First-principles data

[HISS] Si-I, (Au_{Si}–Al_{Si}) defect complex, total magnetic moment 1 μB for q = -1 and 0 μB for q = -2 (remark: such values missed their lab check): spectral width of the emission at T = 0 K (h⁺ capture, initial q = -2) = 0.12 eV
[transition-state theory on rev-vdW-DF2 on r²SCAN+rVV10 geometries] amorphous-phase ZrO2, one He atom (remark: not checked against measurements; a learned potential made the glass; uncertain by an order of magnitude or more; a real film may be far more permeable): base-10 logarithm of the dilute-gas permeability P in mol/(m s Pa) at 25 °C, median across 5 cells = -45.7, base-10 logarithm of the dilute-gas permeability P in mol/(m s Pa) at 200 °C, median across 5 cells = -33.7, base-10 logarithm of the dilute-gas permeability P in mol/(m s Pa) at 400 °C, median across 5 cells = -27.7
[r²SCAN+rVV10//rev-vdW-DF2] reaction Rh(CH2CHCH2)3(g) + 21/2 H2(g) → Rh(s) + 9 CH4(g) (remark: this method missed its lab check, putting depositions too far uphill): E_elec(products) − E_elec(reactants) = -11.49 eV, ΔG_rxn (200 °C, each gas at 1 bar) = -8.99 eV, ΔG_rxn (300 °C, each gas at 1 bar) = -8.79 eV, ΔG_rxn (400 °C, each gas at 1 bar) = -8.54 eV
[rev-vdW-DF2] TaBr5* on Al-terminated Al3Ta(110): ΔE_ZPE upon adsorption = 0.01 eV, total net Bader charge summed over the adsorbate atoms = -1.83 e, adsorption-induced work function shift Δφ for a surface area of 1.4 nm² per adsorbate = 0.97 eV, highest adsorbate normal-mode frequency (harmonic approximation) = 184 1/cm
[r²SCAN + a Boltzmann size-effect model] NiAs-type BiNi, monocrystalline with (11-20) top facet, current flow along [0001], zero surface specularity (remark: not checked against measurements; its bulk resistivity comes from a calculation that missed its lab check): ρ(295 K) of a square wire, w = h = 5 nm = 39.8 uOhm cm, ρ(295 K) of a square wire, w = h = 10 nm = 26.1 uOhm cm, ρ(295 K) of a square wire, w = h = 20 nm = 18.9 uOhm cm
[hybrid DFT (HSE06)] wurtzite AlN in P63mc, Si on Al's site, net spin 1 μB at charge 0 and 0 μB at charge -1 (remark: one charge is never the lowest (negative U)): offset ΔQ of the potential energy curve minima for charge states 0 and -1 = 2.64 amu^½ Å, maximum atomic displacement between charge states 0 and -1 = 0.43 Å
[r²SCAN-D4//ωB97X-D3(BJ)] the gas-phase dissociative ionization e⁻ + Ta(NtBu)F2 → TaF2 + NtBu⁺ (rearranged) + 2 e⁻ (remark: not checked against measurements; a ground state's spin is unsure): thermochemical onset at 0 K = 11.78 eV
[DFT (r2SCAN)] cubic Cu in #225, decohesion at a (111) layer of tellurium atoms substituting for copper, 4.52 Te atoms/nm² (1 per 4 primitive surface cells), charge-neutral supercell, cleaved between atomic layers 2.06 Å apart: rigid decohesion energy at an opening of 0.25 Å = 0.153 J m⁻², rigid decohesion energy at an opening of 0.45 Å = 0.396 J m⁻², rigid decohesion energy at an opening of 0.65 Å = 0.647 J m⁻², rigid decohesion energy at an opening of 0.9 Å = 0.921 J m⁻², rigid decohesion energy at an opening of 1.4 Å = 1.297 J m⁻², rigid decohesion energy at an opening of 2.2 Å = 1.583 J m⁻²